Simulation summary

At the DFT-LDA level, Y3In3AlGaN8 (Cm) (-1.2% uniaxial strain along [001]) shows a first-shell Al bond distance (max.) of 2.207 Å and an average lateral strain of 0.356 %.
At the DFT (PBE) level, Al₂GaN₃ (Cm) (uniaxial [100] strain of +1%) shows a first-shell Al bond distance (max.) of 1.931 Å and an average lateral strain of -0.235 %.
At the DFT (PBEsol) level, ordered In₀.₅GaAl₀.₅O₃ (Cm) ((001) in-plane biaxial strain of -0.8%) shows a first-shell Al bond distance (max.) of 1.802 Å and a strain perpendicular to the (001) plane of 0.512 %.
According to DFT (PBE), monoclinic aluminium niobate (uniaxial [100] strain of +1%) has a first-shell Al bond distance (max.) of 1.995 Å and an average lateral strain of -0.286 %.
According to DFT (PBEsol), ordered In₀.₇₅Al₀.₂₅N (C2/m) (uniaxial [001] strain of +1%) has a first-shell Al bond distance (max.) of 2.269 Å and an average lateral strain of -0.306 %.
According to PBE+D3(BJ), AlB₃N₄ (Imm2) (at 0.5 gigapascals) has a first-shell Al bond distance (max.) of 1.695 Å and a volumetric change of -1.692 %.
According to DFT (PBEsol), Ir2NiCuAl4 (Cmmm) (+1.2% uniaxial strain along [010]) has a first-shell Al bond distance (max.) of 3.088 Å and an average lateral strain of -0.440 %.
At the DFT (PBE) level, ordered In₀.₂₅Ga₀.₅Al₀.₂₅P (Pm) ((010) in-plane biaxial strain of +1.5%) shows a first-shell Al bond distance (max.) of 2.463 Å and a strain perpendicular to the (010) plane of -0.799 %.
At the DFT (PBE) level, ordered Ga₀.₂₅Al₀.₇₅N (Pm) (uniaxial [100] strain of -1%) shows a first-shell Al bond distance (max.) of 1.913 Å and an average lateral strain of 0.196 %.
According to PBE+D3(BJ), AlB₇N₈ (Cmm2) has a first-shell Al bond distance (max.) of 1.703 Å.
At the DFT (PBE) level, beta-AlGaO₃ (C2/m) ((010) in-plane biaxial strain of +1.2%) shows a first-shell Al bond distance (max.) of 1.830 Å and a strain perpendicular to the (010) plane of -0.608 %.
According to DFT (PBEsol), AlBN₂ (Cm) (uniaxial [010] strain of +3%) has a first-shell Al bond distance (max.) of 2.149 Å and an average lateral strain of -0.628 %.
According to DFT (PBEsol), AlNiLi₂O₄ (C2/m) ((001) in-plane biaxial strain of +3%) has a first-shell Al bond distance (max.) of 1.959 Å and a strain perpendicular to the (001) plane of -1.655 %.
At the DFT (PBE) level, Ga5AlN6 (Cm) (-2.4% biaxial strain in the (001) plane) shows a first-shell Al bond distance (max.) of 1.909 Å and a strain perpendicular to the (001) plane of 1.107 %.
At the DFT (PBE) level, Al4P3As (Amm2) (+2% biaxial strain in the (001) plane) shows a first-shell Al bond distance (max.) of 2.471 Å and a strain perpendicular to the (001) plane of -1.979 %.
At the DFT (PBEsol) level, ordered AlP₀.₈₇₅As₀.₁₂₅ (Cm) ((010) in-plane biaxial strain of +1%) shows a first-shell Al bond distance (max.) of 2.635 Å and a strain perpendicular to the (010) plane of -0.586 %.